DFT results

| compound | space group | system | method | plasma energy of the free electrons [eV] |
|---|---|---|---|---|
| Sc6RhTe2 | P-62m, #189 | - | r2SCAN+rVV10, from the optical spectrum | 2.02 |
| Cu3Au-type HfRh3 | - | - | r2SCAN, from the optical spectrum | 6.14 |
| Li3Mg2Pd3Ge3 | P3m1, #156 | wavelength: 532, thickness: 10 | PBEsol, from the optical spectrum | 5.92 |
| Ba2PbBiO6 | Fm-3m | - | r2SCAN, from the optical spectrum | 3.66 |
| MgPtGe | Pnma | wavelength: 633, thickness: 10 | PBEsol, from the optical spectrum | 4.92 |
| CaPtGe | Pnma, #62 | - | r2SCAN, from the optical spectrum | 4.08 |
| Li8AlN | P3m1, #156 | - | r2SCAN, from the optical spectrum | 5.14 |
| CuIr2Te4 | P2/m, #10 | - | r2SCAN, from the optical spectrum | 3.43 |
| Tl2TaMoS4 | P-6m2, #187 | - | r2SCAN, from the optical spectrum | 4.13 |
| TlSb (thallium antimonide) | Fm-3m, #225 | wavelength: 633, thickness: 10 | PBEsol, from the optical spectrum | 9.00 |
| K3Re2P4 | Cm, #8 | - | r2SCAN+rVV10, from the optical spectrum | 1.88 |
| CaAu6Ge2 | P4/mmm, #123 | - | r2SCAN, from the optical spectrum | 5.70 |
| ScSe2S | Cmcm | - | r2SCAN, from the optical spectrum | 7.49 |
| MgP | Fm-3m, #225 | wavelength: 532, thickness: 10 | PBEsol, from the optical spectrum | 6.21 |
| CaMgC3P | R-3m, #166 | - | r2SCAN+rVV10, from the optical spectrum | 3.76 |
| Mg2Pd | I4/mmm | - | r2SCAN, from the optical spectrum | 7.21 |